Computed values

formula & system & functional & remark & mean static permittivity & static permittivity along a & static permittivity along b & static permittivity along c \\
\hline
perovskite-phase SrTiO$_3$ with 1 zinc substituted for titanium and 1 oxygen vacancy for every 8 formula units & lowest arrangement found, stress-free, space group P1, pseudocubic axes a ≤ b ≤ c, single domain at 0 K and fixed strain & r²SCAN+rVV10 with PBEsol's Born charges and ε∞ & this method missed its lab check; a very soft mode makes the permittivity uncertain along one axis; functionals disagree over twofold along one direction; the cell is polar, so this may be a frozen ferroelectric's response; its symmetry isn't settled; omits the quantum motion that keeps real SrTiO3 non-polar & 406 & 186 & 198 & 830 \\